Calculated properties

r²SCAN + T-matrix and Boltzmann transport gives As_{Si} in 4H-CSi (4H, Si(k) site, q = +1, defect concentration 1×10²⁰ cm⁻³, free-carrier scattering neglected) (remark: this method missed its lab check on dopants that give free carriers; the defect's scattering is probably a little low) a ⟨τph-def⁻¹⟩ at 2 THz of 0.23 ns⁻¹, a ⟨τph-def⁻¹⟩ at 3 THz of 1.4 ns⁻¹, a ⟨τph-def⁻¹⟩ at 4 THz of 6.1 ns⁻¹, a ⟨τph-def⁻¹⟩ at 6 THz of 100 ns⁻¹, a ⟨τph-def⁻¹⟩ at 8 THz of 120 ns⁻¹ and a ⟨τph-def⁻¹⟩ at 12 THz of 51 ns⁻¹.
PBEsol (partly with r²SCAN force constants) + T-matrix and Boltzmann transport predicts that interstitial N in C (space group Fd-3m) (neutral, 1 unpaired electron, 1e20 defects/cm³) (remark: the same calculation in r2SCAN missed its lab check; leaves out scattering by the defect's spin or reorientation; from a small supercell, whose images affect the defect strongly) has a ⟨τph-def⁻¹⟩ at 4 THz of 0.27 ns⁻¹, a ⟨τph-def⁻¹⟩ at 6 THz of 1.7 ns⁻¹, a ⟨τph-def⁻¹⟩ at 8 THz of 8.1 ns⁻¹, a ⟨τph-def⁻¹⟩ at 12 THz of 87 ns⁻¹, a ⟨τph-def⁻¹⟩ at 16 THz of 130 ns⁻¹ and a ⟨τph-def⁻¹⟩ at 24 THz of 86 ns⁻¹.